Computed values

r2SCAN meta-GGA run on rhombohedral ZrNbC (space group R3m, rhombohedral), on the lattice of TiNbC finished: DOS within ~0.2 eV of EF = 0.587 states/eV per atom, average band velocity magnitude at EF = 4.336 10⁵ m/s, direction-averaged Drude plasma frequency = 5.096 eV, in-plane Drude plasma frequency = 5.027 eV, unscreened plasma frequency along c = 5.233 eV, (ρλ)_avg over directions = 9.804 10⁻¹⁶ Ω m²
GGA-PBE run on cubic scandium(III) nitride, +2% uniaxial strain along [001], other dimensions held finished: DOS within ~0.2 eV of EF = 0.018 states/eV per atom, strain energy = 4.773 meV atom⁻¹, uniaxial normal stress (compression negative) = 6.972 GPa
r2SCAN meta-GGA run on CuNi2Si (space group Fm-3m) finished: DOS within ~0.2 eV of EF = 0.494 states/eV per atom, average band velocity magnitude at EF = 6.348 10⁵ m/s
GGA-PBEsol run on CaZn5 (space group P6/mmm) finished: DOS within ~0.2 eV of EF = 0.333 states/eV per atom, direction-averaged Drude plasma frequency = 6.229 eV, in-plane Drude plasma frequency = 5.893 eV, unscreened plasma frequency along c = 6.851 eV, (ρλ)_avg over directions = 11.74 10⁻¹⁶ Ω m², ρ0λ within the basal plane = 12.38 10⁻¹⁶ Ω m²
GGA-PBEsol run on Ta3NbC4 (space group Cmmm) finished: DOS within ~0.2 eV of EF = 0.331 states/eV per atom, modulus of rigidity (Hill average) = 225.2 GPa, Hill-averaged Young's modulus = 553.1 GPa, ν_VRH = 0.228, speed of sound (longitudinal, polycrystalline) = 7.025 km/s, aggregate shear-wave velocity VS = 4.170 km/s
GGA-PBE run on tetragonal WTiC2 (space group P-4m2, tetragonal) finished: DOS within ~0.2 eV of EF = 0.453 states/eV per atom, average band velocity magnitude at EF = 4.707 10⁵ m/s
LDA (VWN) run on hexagonal AlRu (space group P63/mmc, hexagonal), on the lattice of AlCu finished: DOS within ~0.2 eV of EF = 0.749 states/eV per atom, average band velocity magnitude at EF = 4.506 10⁵ m/s
r2SCAN meta-GGA run on face-centered cubic elemental barium finished: DOS within ~0.2 eV of EF = 1.475 states/eV per atom, average band velocity magnitude at EF = 2.172 10⁵ m/s, direction-averaged Drude plasma frequency = 1.947 eV, (ρλ)_avg over directions = 39.65 10⁻¹⁶ Ω m²
r2SCAN meta-GGA run on δ-AuSn (space group P63/mmc, hexagonal), +1% biaxial strain in the (11-20) plane finished: DOS within ~0.2 eV of EF = 0.310 states/eV per atom, average band velocity magnitude at EF = 11.81 10⁵ m/s, strain energy = 1.112 meV atom⁻¹, average in-plane stress (σxx + σyy)/2 (tensile > 0) = 0.783 GPa
r2SCAN meta-GGA run on W (wolfram) finished: DOS within ~0.2 eV of EF = 0.390 states/eV per atom, average band velocity magnitude at EF = 8.567 10⁵ m/s
r2SCAN meta-GGA run on TaHfC2 (space group P-3m1) finished: DOS within ~0.2 eV of EF = 0.257 states/eV per atom, average band velocity magnitude at EF = 6.743 10⁵ m/s
MS2 run on cubic TiNi2Sn (space group Fm-3m, cubic) finished: DOS within ~0.2 eV of EF = 0.595 states/eV per atom, average band velocity magnitude at EF = 3.563 10⁵ m/s
r2SCAN meta-GGA run on rock-salt lanthanum monotelluride (space group Fm-3m, cubic), at 3 GPa finished: DOS within ~0.2 eV of EF = 0.639 states/eV per atom, average band velocity magnitude at EF = 7.008 10⁵ m/s, direction-averaged Drude plasma frequency = 5.167 eV, (ρλ)_avg over directions = 13.77 10⁻¹⁶ Ω m²
r2SCAN+SOC run on hexagonal IrAl3 (space group P63/mmc, hexagonal) finished: DOS within ~0.2 eV of EF = 0.207 states/eV per atom
r2SCAN meta-GGA run on cubic Co2P (dicobalt phosphide) (space group Fm-3m, cubic) (remark: doubtful) finished: DOS within ~0.2 eV of EF = 0.451 states/eV per atom
GGA-PBEsol run on tetragonal SbBN2 (space group P-4m2, tetragonal) finished: DOS within ~0.2 eV of EF = 0.556 states/eV per atom, average band velocity magnitude at EF = 4.091 10⁵ m/s